DFT results

Calculations on ordered MgSe0.25Te0.75 [I-42m, no. 121] (+1.6% (001) biaxial strain) with GW (G0W0 from PBE) yield a calculated band gap of 3.42 eV.